Calculated properties

With r2SCAN+rVV10//rev-vdW-DF2, we obtain for Al(MeC(NMe)2)Cl₂ adsorbed on Al-terminated RuAl(100) (Me-amd: N,N'-dimethylacetamidinate) (remark: the same calculation in rev-vdW-DF2 missed its lab check on binding energies) a free energy of adsorption with harmonic vibrational contributions at 400 °C and 10 Pa of -0.22 eV.
With optB88-vdW//rev-vdW-DF2, we obtain for CH₃CH₂OH/Pt(111) (remark: the same calculation in rev-vdW-DF2 missed its lab check on binding energies) a free energy of adsorption with harmonic vibrational contributions at 200 °C and 10 Pa of 0.47 eV, a free energy of adsorption with harmonic vibrational contributions at 300 °C and 10 Pa of 0.70 eV and a free energy of adsorption with harmonic vibrational contributions at 400 °C and 10 Pa of 0.94 eV.
Calculations on Al(CH3CH(CH2)CH3)3 adsorbed on Al/Cu-terminated θ-CuAl2(101) with optB88-vdW//rev-vdW-DF2 (remark: the same calculation in rev-vdW-DF2 missed its lab check on binding energies; some starts fell apart, so it may be short-lived) yield a free energy of adsorption with harmonic vibrational contributions at 200 °C and 10 Pa of 0.06 eV, a free energy of adsorption with harmonic vibrational contributions at 300 °C and 10 Pa of 0.34 eV and a free energy of adsorption with harmonic vibrational contributions at 400 °C and 10 Pa of 0.62 eV.
Calculations on Al(CH₂CHCH₂)(C₂H₅)₂* on Al-terminated Ni₂Al₃(101̄1) with rev-vdW-DF2 (remark: this method missed its lab check on binding energies) yield a free energy of adsorption with harmonic vibrational contributions at 200 °C and 10 Pa of -0.89 eV, a free energy of adsorption with harmonic vibrational contributions at 300 °C and 10 Pa of -0.58 eV and a free energy of adsorption with harmonic vibrational contributions at 400 °C and 10 Pa of -0.28 eV.
With r2SCAN+rVV10//rev-vdW-DF2, we obtain for SiF3I adsorbed on Si-terminated HfSi(210) (axes b < c < a) (remark: the same calculation in rev-vdW-DF2 missed its lab check on binding energies) a free energy of adsorption with harmonic vibrational contributions at 200 °C and 10 Pa of 0.47 eV, a free energy of adsorption with harmonic vibrational contributions at 300 °C and 10 Pa of 0.71 eV and a free energy of adsorption with harmonic vibrational contributions at 400 °C and 10 Pa of 0.95 eV.
With rev-vdW-DF2, we obtain for Al(CH₃O)I₂ on Al-terminated ZrAl₃(110) with the ZrAl₃-type (D0₂₃) structure (remark: this method missed its lab check on binding energies) a free energy of adsorption with harmonic vibrational contributions at 200 °C and 10 Pa of -1.60 eV, a free energy of adsorption with harmonic vibrational contributions at 300 °C and 10 Pa of -1.31 eV and a free energy of adsorption with harmonic vibrational contributions at 400 °C and 10 Pa of -1.02 eV.
With r2SCAN+rVV10//rev-vdW-DF2, we obtain for SiCl3N(C(CH3)(NCH(CH3)2))(CH(CH3)2) adsorbed on Ni/Si-terminated NiSi(010) (axes b < a < c) (remark: the same calculation in rev-vdW-DF2 missed its lab check on binding energies; a lower, chelated state may have been missed) a free energy of adsorption with harmonic vibrational contributions at 200 °C and 10 Pa of -0.09 eV, a free energy of adsorption with harmonic vibrational contributions at 300 °C and 10 Pa of 0.24 eV and a free energy of adsorption with harmonic vibrational contributions at 400 °C and 10 Pa of 0.56 eV.
Calculations on the NO adsorbate on the Hf/N-terminated HfN(100) facet with optB88-vdW//rev-vdW-DF2 (remark: the same calculation in rev-vdW-DF2 missed its lab check on binding energies) yield a free energy of adsorption with harmonic vibrational contributions at 200 °C and 10 Pa of -1.88 eV, a free energy of adsorption with harmonic vibrational contributions at 300 °C and 10 Pa of -1.63 eV and a free energy of adsorption with harmonic vibrational contributions at 400 °C and 10 Pa of -1.37 eV.